DFT results

Q: What does DFT (r2SCAN) give for N on O's site with added H near the interface of amorphous Al2O3 on amorphous InGaZnO4 (0.6 Å into the amorphous InGaZnO4 from interface 2) (remark: one site in one model; shallow levels aren't counted; the passivant doesn't stay bonded at the defect; includes a wider rearrangement of the stack; a more oxidized form may be more stable)?
A: The stable charge with the Fermi level at the VBM of amorphous InGaZnO4 is 6 e and the stable charge with the Fermi level at the CBM of amorphous InGaZnO4 is 0.00 e.

Task: estimate the DFT (r2SCAN) result for an isolated [110] nanowire with a diameter of 0.64 nm, made of Mo3Si (No. 223) (15-atom Mo11Si4 repeat unit, axial transport at 300 K) (remark: not checked against measurements; magnetic here, unlike the bulk, perhaps spuriously; functionals differ widely on its moments; its moments gain little, and may vanish with more k-points; very sensitive to the Fermi level).
Answer: ballistic conductance 0.902 G₀, ballistic conductance per cross-sectional area 0.220 ×10¹⁵ S/m², ratio to the bulk's ballistic conductance per area 0.282, ratio to the bulk's conductivity (at the same constant relaxation time) 0.0662 and share of the ballistic conductance in the majority spin channel 61 %

Task: estimate the optB88-vdW//rev-vdW-DF2 result for the reaction CH3NH2* → CH2NH2* + H* on Al-terminated Ni2Al3(10-11) (remark: the same calculation in rev-vdW-DF2 missed its lab check).
Answer: activation barrier from the adsorbed reactant 1.42 eV and energy of the transition state relative to the gas-phase reactant 0.09 eV

Task: estimate the r2SCAN+rVV10 result for the etch step (*Ge)2(*GeH)GeH + N2O(g) → (*Ge)2GeH-O-*GeH + N2(g) (N2O inserting O into the Ge-Ge dimer bond) on Ge(100)-(2×1), with one H on each dimer atom (1.28 nm² cell).
Answer: change in the cell's outward dipole (at the transition state, from the surface before the step) -0.10 e Å, Hirshfeld charge of the reacting N atom (at the transition state) 0.12 e, Hirshfeld charge of the reacting O atom (at the transition state) -0.11 e and change in the cell's outward dipole (after the step, with any gaseous product gone, from the surface before the step) -0.10 e Å

Task: estimate the harmonic transition-state theory on rev-vdW-DF2 result for acac* + O* → CH3C(O)CHC(CH2)O* + OH* on the Ir(100) surface (acac: acetylacetonate) (remark: this method missed its lab check on barriers).
Answer: log10 of the forward rate constant in s⁻¹ (200 °C, per site at unit coverages) 4.3, log10 of the forward rate constant in s⁻¹ (300 °C, per site at unit coverages) 5.7, log10 of the forward rate constant in s⁻¹ (400 °C, per site at unit coverages) 6.7 and log10 of the backward rate constant in s⁻¹ (300 °C, per site at unit coverages) 1.8

Task: estimate the HSE06 on r2SCAN geometries result for a Ga atom (with a share of the trapped electrons; neighbours O at 1.88, 1.90 and 1.99 Å; nearest metal Zn at 2.34 Å; 4.6 Å from the defect) at interstitial H (charge -1; as a hydroxyl; nearest metals Zn at 2.5 Å, Zn at 2.6 Å, Zn at 3.0 Å, Ga at 3.0 Å and Zn at 3.2 Å) in amorphous Ga-Zn oxide (Ga:Zn = 1:1) (remark: such values missed their lab check; a learned potential made the glass; metals trap two of the electrons).
Answer: quadrupole coupling C_Q of ⁷¹Ga -34.0 MHz and field-gradient asymmetry η 0.51

Q: What does HSE06+D3(BJ)//r2SCAN+rVV10 give for W_2 adsorbed on TMS-functionalized α-cristobalite SiO2(101) (2.4 O-TMS and 2.4 OH groups per nm²) (unreacted with the surface) (remark: the same calculation in r2SCAN+rVV10 missed its lab check; may include a change of the surface itself; an atom lies within the surface; rests on an intact structure that is metastable against reacting with the surface)?
A: The energy of the heaped or upright form less the flat-lying form is -0.07 eV.

Q: What does DFT (r2SCAN) give for phosphorus at an interstitial site (P_i) in RuO2 (No. 136) (PH3 and H2 partial pressures of 1 bar each, compound formation neglected) (remark: not checked against measurements; run without spin, though r2SCAN would give the crystal moments; beyond the dilute limit, so only a formal value)?
A: The log10 of the solubility in P atoms per host atom (100 °C) is 2.5, the log10 of the solubility in P atoms per host atom (400 °C) is 1.4 and the log10 of the solubility in P atoms per host atom (800 °C) is 1.1.

Task: estimate the hybrid DFT (HSE06) result for the vacancy–gallium complex (VZn–GaZn) in ZnO (most stable configuration of each charge state) (remark: not checked against measurements).
Answer: relaxation volume (charge 0) 1.7 Å³, slope of the formation energy with tensile biaxial strain in the (001) plane (charge 0) -7 meV/%, slope of the formation energy with tensile strain under uniaxial stress along [100] (charge 0, minimum over orientations) -6 meV/% and slope of the formation energy with tensile strain under uniaxial stress along [100] (charge 0, maximum over orientations) 1 meV/%

Q: What does optB88-vdW//rev-vdW-DF2 give for the reaction H2* → 2 H* on Si-terminated PtSi(011) (axes b < a < c) precovered with 12.7 Pt per nm² (1.58 nm² cell) (remark: the same calculation in rev-vdW-DF2 missed its lab check on clean surfaces' barriers; the layer has a lower arrangement that the search missed; the surface itself rearranges; counts from the reactant's rearranged layer; the layer is metastable; the clean surface was searched harder than the layer; it binds differently on the clean surface)?
A: The energy of the transition state less that on the clean surface, both relative to the gas is -0.42 eV.

Task: estimate the DFT (r2SCAN) result for a Ga vacancy near the Al2SiO5/GaN(0001) interface (in GaN, 1.5 Å from interface 2 (GaN (000-1), N face, against Al2SiO5), 4 N neighbours) (remark: one site in one model; one charge is only metastable; the defect moves or rebonds away from this site; includes a wider rearrangement of the stack; not converged with the cell's size; the same calculation in HSE06 missed its lab check).
Answer: transition level above valence band of GaN (+4/+3) -0.03 eV

Task: estimate the DD-r2SCAN result for the chlorine–antimony complex (Cl_i–Sb_Si) in Si (most stable configuration of each charge state).
Answer: lowest principal value of the elastic dipole (positive if it expands the crystal) (charge 0) 11.7 eV, middle principal value of the elastic dipole (positive if it expands the crystal) (charge 0) 12.6 eV and highest principal value of the elastic dipole (positive if it expands the crystal) (charge 0) 30.3 eV

Q: What does harmonic transition-state theory on r2SCAN+rVV10//rev-vdW-DF2 give for CCCHC(C)O* dissociating to CCCHCC* + O* on Al/Cu-terminated θ-CuAl2(101) (remark: the same calculation in rev-vdW-DF2 missed its lab check on barriers; the surface itself rearranges; a much lower path may exist)?
A: The log10 of the forward rate constant in s⁻¹ (200 °C) is 0.9, the log10 of the forward rate constant in s⁻¹ (300 °C) is 3.0, the log10 of the forward rate constant in s⁻¹ (400 °C) is 4.6 and the log10 of the backward rate constant in s⁻¹ (300 °C, per site at unit coverages) is -4.4.

Task: estimate the HISS result for the Cl-decorated Si dangling-bond defect (two Si-Si back bonds, one Si-O back bond) close to the Si(001)-SiO2 interface (z = 1.3 Å into Si, with z = 0 at interface 1) (remark: one site in one model; the site was built around H, so may be tight; a lower structure may be missing; not checked against measurements).
Answer: binding energy (positive if bound) relative to a free Cl atom (charge 0 before and after) 4.34 eV, binding energy (positive if bound) relative to a free Cl atom (Fermi level at the VBM of Si) 3.94 eV, binding energy (positive if bound) relative to a free Cl atom (Fermi level at mid-gap of Si) 4.34 eV and binding energy (positive if bound) relative to a free Cl atom (Fermi level at the CBM of Si) 4.34 eV

Task: estimate the LAK on r2SCAN geometries result for an O atom (bonded to 1 In and 3 Zn; 3.88 Å from the defect) at an O vacancy holding one H (charge +1; as H on metal; the missing O was bonded to 1 In and 3 Zn; nearest metals Zn at 1.7 Å, Zn at 2.2 Å, In at 2.2 Å, Zn at 2.5 Å and Zn at 3.2 Å) in amorphous In-Zn oxide (In:Zn = 1:3) (remark: such values missed their lab check; a learned potential made the glass).
Answer: quadrupole coupling C_Q of ¹⁷O -2.01 MHz

Task: estimate the B2GP-PLYP-D3(BJ)//ωB97X-D3(BJ) result for the gas-phase dissociative electron attachment e⁻ + Mg(NH2)(NHtBu) → Mg(NH2) + NHtBu⁻ (remark: not checked against measurements).
Answer: thermochemical threshold energy at 0 K 2.60 eV

Task: estimate the DFT-PBEsol result for the band of the C-H stretch of CH3 bonded to two Rh (the lower in wavenumber of 2 such; one mode per cell) at the reacting site after the step AlMe3 → AlMe2* + Me* on clean Rh(111) (1.0 nm² surface cell) (remark: not checked against measurements; the product may have lower forms).
Answer: infrared intensity (per cell, field normal to the surface) 0.3 km/mol

Q: What does PBEsol on r2SCAN+rVV10 geometries give for a T-phase (P42/nmc) HfO2 (101) film with 8 layers of metal ions and vacuum on both sides (indices for (a, b, c) = (3.6, 3.6, 5.2) Å, 4 H2O(ads) per 45 Å² on each side) (remark: not checked against measurements)?
A: The energy of the crystal that it was cut from relative to the bulk monoclinic (P21/c) phase is 134.8 meV per cation.

Q: What does hybrid DFT (HSE06) give for the nitrogen–magnesium complex (NO–MgAl) in alpha-Al2O3 (No. 167) (most stable configuration of each charge state) (remark: the supercell may bias an open shell's anisotropy; not checked against measurements)?
A: The change in formation energy at a hydrostatic volume change of -1.5% (charge -1, Fermi level at the valence band top) is 171 meV, the change in formation energy at a hydrostatic volume change of +1.5% (charge -1, Fermi level at the valence band top) is -170 meV, the change in formation energy at -2% biaxial strain in the (001) plane (charge -1, Fermi level at the valence band top) is 320 meV, the change in formation energy at +2% biaxial strain in the (001) plane (charge -1, Fermi level at the valence band top) is -553 meV, the change in formation energy at -1% strain under uniaxial stress along [100] in the most favourable orientation (charge -1, Fermi level at the valence band top) is 46 meV and the change in formation energy at +1% strain under uniaxial stress along [100] in the most favourable orientation (charge -1, Fermi level at the valence band top) is -108 meV.

Q: What does r2SCAN on HSE06 geometries give for Al on Sn's site next to Sb on Sn's site in rutile SnO2 (P42/mnm) (charge +1, spin 1/2, about C1 symmetry, nucleus: Sn with 6 O at 2.03 to 2.22 Å, 2.22 Å from the atom with the most spin, the lower in isotropic coupling's size of 2 such)?
A: The net spin on the atom (in its Voronoi cell) is -0.007 electrons.

Q: What does LAK on r2SCAN geometries give for the nearest metal to an H on metal at an O vacancy holding two H (charge +2) in In2O3 in the amorphous phase (remark: such values missed their lab check, which had only other elements; a learned potential made the glass)?
A: The size of the quadrupole coupling C_Q of ¹¹⁵In (mean over 7 sites where that is In) is 243 MHz, the size of the quadrupole coupling C_Q of ¹¹⁵In (lowest of 7 sites where that is In) is 82 MHz, the size of the quadrupole coupling C_Q of ¹¹⁵In (highest of 7 sites where that is In) is 359 MHz and the scatter (1σ) of the size of the quadrupole coupling C_Q of ¹¹⁵In (over 7 sites where that is In) is 101 MHz.

Q: What does DD-PBE0 on HSE06 geometries give for sulfur substituting for silicon (SSi) in 4H-SiC (4H polytype, charge -1, spin 1/2, on the quasi-cubic site of Si, about Cs symmetry, nucleus: S with 3 C at 1.87 to 1.92 Å, part of the defect, 1.91 Å from the atom with the most spin)?
A: The quadrupole coupling eQVzz/h of ³³S is 46.9 MHz and the net spin on the atom (in its Voronoi cell) is 0.142 electrons.

Task: estimate the rev-vdW-DF2//r2SCAN+rVV10 result for the reaction Zr* + 4 F* + 2 H(Me2amd)(g) → Zr vacancy + ZrF2(Me2amd)2(g) + 2 HF(g) (Me2amd = N,N'-dimethylacetamidinate) at a top Zr atom (originally bonded to 6 F) on β-phase ZrF4(-111) (1.80 nm² supercell) (remark: r2SCAN+rVV10 missed its lab check on which materials etch).
Answer: overall reaction energy per atom removed 2.91 eV

Task: estimate the r2SCAN+rVV10 result for Co(0001) slab, initially bare, with H surface coverage of 6.3 atoms per square nanometre (0.63 nm² supercell) (remark: from a provisional projection).
Answer: mean ICOHP of the intact back bonds to Co before the modification (surface Co bonded to 1 H of the added atoms) -1.26 eV and mean ICOHP of the intact back bonds to Co after the modification (surface Co bonded to 1 H of the added atoms) -1.19 eV